MgTe$_{2}$Zn (space group P3m1), +4.5% biaxial strain parallel to (11$\bar{2}$0) by LAK => computed E$_{g}$^dir 1.466 eV